According to r²SCAN, an extra Ir atom in amorphous Sc2O3 (charge -1, mean over cells' lowest sites) (remark: this method missed its lab check; a learned potential made the glass) has a NN distance around Ir of 2.01 Å.